Calculated properties

We ran r2SCAN+rVV10 on the (001) surface plane of Cu2CdGeTe2Se2 (C2, #5) (half a layer of Cd termination above Te, from the bulk band edges) and found that its ionization potential (IP) is 4.8 eV.
When the (010) surface of Rb2TeSe2 (Cmc21) (ending in Te over 2 Se, from the bulk band edges) is calculated with r2SCAN+rVV10, the ionization potential (IP) is 4.6 eV.